inverse spinel nickel gallate (#74), (110) face by r²SCAN+U → surface energy γ 1.6 J/m²
Ho2MgTe4 (#227), (310) face by r²SCAN+rVV10 → surface energy γ 0.6 J/m²
Ti3SiO (#63), (010) face by DFT (r2SCAN) → surface energy γ 2.0 J/m²
ThCo2Ni3 (#65), (201) face by DFT (r2SCAN) → surface energy γ 2.0 J/m²
Sc6MnSb2 (#189), (11-21) face by DFT (r2SCAN) → surface energy γ 1.2 J/m²
V2TcOs (#225), (331) face by DFT (r2SCAN) → surface energy γ 3.3 J/m²
HoRuSi2 (#11), (10-1) face by DFT (r2SCAN) → surface energy γ 1.8 J/m²
ZrNbGe (#62), (001) face by DFT (r2SCAN) → surface energy γ 2.2 J/m²
ordered La4Sn0.25Si2.75 (#81), (100) face by DFT (r2SCAN) (remark: perhaps lowered by a distortion) → surface energy γ 1.0 J/m²
MgZr2Ga2 (#127), (221) face by DFT (r2SCAN) → surface energy γ 1.8 J/m²
LaMnCuP2 (#119), (105) face by DFT (r2SCAN) → surface energy γ 0.9 J/m²
PbZn31O16Se16 (C2), (30-1) surface by DFT (r2SCAN) → surface energy γ 0.6 J/m²
Ti2Ni3Ge (#194), (11-23) face by DFT (r2SCAN) → surface energy γ 2.2 J/m²
BeGa2S4 (#121), (001) face by DFT-PBEsol → surface energy γ 0.7 J/m²
IrGa3 (P42/n), (201) surface by DFT (r2SCAN) → surface energy γ 0.8 J/m²
BiCd2AlO6 (#14), (102) face by r²SCAN+rVV10 → surface energy γ 1.3 J/m²